Simulation summary

crystal, symmetry, theory, result
Pd5TlP, #123, r2SCAN meta-GGA, palladium 4d occupation number per atom 9.2; occupied Pd 4d band centre relative to E_F -3.08 eV; thallium 6s occupation number per atom 1.3; occupied Tl 6s band centre relative to E_F -7.12 eV; thallium 6p occupation number per atom 1.9; occupied Tl 6p band centre relative to E_F -3.62 eV
K4Al2Nb11O20F, I4/mmm, r2SCAN meta-GGA, potassium 3p occupation number per atom 6.0; barycentre of the filled part of the K 3p band referenced to the valence band edge E_v -14.27 eV; aluminum 3p occupation number per atom 0.6; barycentre of the filled part of the Al 3p band referenced to the valence band edge E_v -6.30 eV; niobium 4d occupation number per atom 3.3; barycentre of the filled part of the Nb 4d band referenced to the valence band edge E_v -3.25 eV
CrHfTiO6, P42nm, r²SCAN+U, chromium 3d occupation number per atom 3.9; barycentre of the filled part of the Cr 3d band referenced to the valence band edge E_v -3.13 eV; hafnium 5d occupation number per atom 1.6; barycentre of the filled part of the Hf 5d band referenced to the valence band edge E_v -3.90 eV; titanium 3d occupation number per atom 1.8; barycentre of the filled part of the Ti 3d band referenced to the valence band edge E_v -3.75 eV
Y3GaAl3, #44, r2SCAN meta-GGA, yttrium 4d occupation number per atom 2.1; occupied Y 4d band centre relative to E_F -1.66 eV; gallium 4s occupation number per atom 1.0; occupied Ga 4s band centre relative to E_F -7.01 eV; gallium 4p occupation number per atom 2.3; occupied Ga 4p band centre relative to E_F -2.70 eV
Y3ZnIn3Ge2, #189, r2SCAN meta-GGA, yttrium 4d occupation number per atom 2.2; occupied Y 4d band centre relative to E_F -2.44 eV; zinc 3d occupation number per atom 9.9; occupied Zn 3d band centre relative to E_F -8.10 eV; indium 5s occupation number per atom 1.1; occupied In 5s band centre relative to E_F -6.16 eV
La4SnBiO, #63, r²SCAN+rVV10, oxygen 2p occupation number per atom 4.7; occupied O 2p band centre relative to E_F -5.11 eV
La8Sn3Te4S, #166, r²SCAN+rVV10, tin 5p occupation number per atom 3.0; occupied Sn 5p band centre relative to E_F -1.34 eV; tellurium 5s occupation number per atom 1.6; occupied Te 5s band centre relative to E_F -11.90 eV; tellurium 5p occupation number per atom 4.4; occupied Te 5p band centre relative to E_F -3.62 eV
Pd2In2Al, P-3m1, r2SCAN meta-GGA, palladium 4d occupation number per atom 9.3; occupied Pd 4d band centre relative to E_F -3.78 eV; indium 5s occupation number per atom 1.0; occupied In 5s band centre relative to E_F -6.46 eV; indium 5p occupation number per atom 2.1; occupied In 5p band centre relative to E_F -3.58 eV
Mg2Pd5Pt4, #2, r2SCAN meta-GGA, palladium 4d occupation number per atom 9.4; occupied Pd 4d band centre relative to E_F -2.60 eV; platinum 5d occupation number per atom 9.1; occupied Pt 5d band centre relative to E_F -3.13 eV
Pb3Bi2O8, #12, r2SCAN meta-GGA, lead 6s occupation number per atom 1.3; barycentre of the filled part of the Pb 6s band referenced to the valence band edge E_v -6.82 eV; lead 6p occupation number per atom 0.9; barycentre of the filled part of the Pb 6p band referenced to the valence band edge E_v -3.54 eV; bismuth 6s occupation number per atom 1.8; barycentre of the filled part of the Bi 6s band referenced to the valence band edge E_v -8.69 eV
TmOs2Si2, I4/mmm, r2SCAN meta-GGA, thulium 5d occupation number per atom 2.0; occupied Tm 5d band centre relative to E_F -3.02 eV; osmium 5d occupation number per atom 7.3; occupied Os 5d band centre relative to E_F -2.73 eV; silicon 3p occupation number per atom 2.8; occupied Si 3p band centre relative to E_F -4.10 eV
ordered In2.5Ga0.5Bi, #55, r²SCAN+rVV10, indium 5s occupation number per atom 1.4; occupied In 5s band centre relative to E_F -4.49 eV; indium 5p occupation number per atom 1.6; occupied In 5p band centre relative to E_F -3.69 eV; gallium 4s occupation number per atom 1.4; occupied Ga 4s band centre relative to E_F -5.26 eV